Calculated properties

Sn2RuSe6 in C2/m, #12, non-spin-polarized | r²SCAN+rVV10 | volumetric mass density: 6.20 g/cm^3 | energy of cohesion: 3.55 eV per atom | D(E_F): 0.417 per eV per atom
IrP2O5 in C2, #5 | r²SCAN+rVV10 | volumetric mass density: 5.72 g/cm^3 | signed distance to the hull of all other phases (positive above): 99 meV/atom | energy of cohesion: 5.41 eV per atom | D(E_F): 0.14 per eV per atom
Zn3TeSe2O4 in P1, #1 | r²SCAN+rVV10 | volumetric mass density: 5.16 g/cm^3 | signed distance to the hull of all other phases (positive above): 84 meV/atom | energy of cohesion: 3.54 eV per atom
CrMnAlC in Pmma, #51 | r²SCAN | volumetric mass density: 5.35 g/cm^3 | signed distance to the hull of all other phases (positive above): 20 meV/atom | energy of cohesion: 4.63 eV per atom | D(E_F): 0.37 per eV per atom
BaTi4Cu2 in Cmmm, #65 | r²SCAN | volumetric mass density: 4.89 g/cm^3 | signed distance to the hull of all other phases (positive above): 20 meV/atom | energy of cohesion: 4.16 eV per atom | D(E_F): 0.51 per eV per atom
NiMo6Te6 in C2/m, #12 | r²SCAN+rVV10 | volumetric mass density: 7.32 g/cm^3 | signed distance to the hull of all other phases (positive above): 31 meV/atom | D(E_F): 0.24 per eV per atom
MnCoIr2 in P4/mmm, #123 | r²SCAN | volumetric mass density: 15.56 g/cm^3 | signed distance to the hull of all other phases (positive above): 84 meV/atom | energy of cohesion: 5.71 eV per atom | D(E_F): 0.69 per eV per atom
LaBiPdS5 in P21/c, #14 | r²SCAN+rVV10 | volumetric mass density: 5.81 g/cm^3 | signed distance to the hull of all other phases (positive above): 77 meV/atom | energy of cohesion: 4.33 eV per atom
BiInSe3 in P1, #1, non-spin-polarized | r²SCAN+rVV10 | volumetric mass density: 6.71 g/cm^3 | energy of cohesion: 3.20 eV per atom
Mn6Fe17O32 in C2/m, #12 | r²SCAN+U | volumetric mass density: 4.86 g/cm^3
TcAu2Tl5 in P21/m, #11 | r²SCAN | volumetric mass density: 12.18 g/cm^3 | signed distance to the hull of all other phases (positive above): 65 meV/atom | energy of cohesion: 2.92 eV per atom | D(E_F): 0.47 per eV per atom
Zr4PtGa3 in Amm2, #38 | r²SCAN | volumetric mass density: 8.31 g/cm^3 | signed distance to the hull of all other phases (positive above): 52 meV/atom | energy of cohesion: 5.41 eV per atom | D(E_F): 0.64 per eV per atom